Simulation summary

crystal & case & theory & remark & result \\
\hline
amorphous Ga-Zn-O with Ga:Zn = 1:1 & Ga atom (neighbours O at 1.86, 1.88 and 1.94 Å; nearest metal Zn at 2.77 Å; 3.88 Å from the defect) with the most spin in its sphere at an O vacancy holding one H (charge 0; as H on metal; the missing O was bonded to 1 Ga and 3 Zn; nearest metals Zn at 2.0 Å, Zn at 2.0 Å, Ga at 2.0 Å, Zn at 2.1 Å and Zn at 3.6 Å) & DFT (r2SCAN) & a learned potential made the glass; this form is never the stable one in HSE06 & local s spin magnetization inside the PAW sphere 0.100 electrons; on-site p spin magnetisation within the PAW radius 0.090 electrons; net spin of d character in the atom's projector augmented-wave sphere 0.015 electrons \\
m-ZrO$_2$ & complex formed by a substitutional N impurity at the O site and a substitutional Si impurity at the Zr site, charge +3, at a 3-fold site of O, C1 symmetry, atom: the defect's Si, with 4 O and 1 N as neighbours & DFT (r2SCAN) & - & highest single-atom vibrational wavenumber with all other atoms frozen 601 cm^-1; ν̃_E (intermediate-stiffness axis, all other atoms fixed) 541 cm^-1; ν̃_E (softest axis, all other atoms fixed) 471 cm^-1 \\
gas-phase reaction Ta(NH2)5 → Ta(NH2)4 + NH2 & - & ωB97M(2)//PBE0-D3(BJ) & not checked against measurements & bond dissociation energy at 298 K (as an enthalpy) 356.1 kJ mol⁻¹ \\
rock salt AlN with Zn on 4.17% of the cation sites and Zr on 4.17% of the cation sites & stress-free, one quasi-random Al44Zn2Zr2N48 cell & HSE06 on r2SCAN+rVV10 geometries & not checked against measurements & E$_{VBM}$ − E$_{VBM}$(wurtzite), aligned at the anions 0.62 eV; CBM relative to wurtzite CBM (aligned at the anions) -0.36 eV \\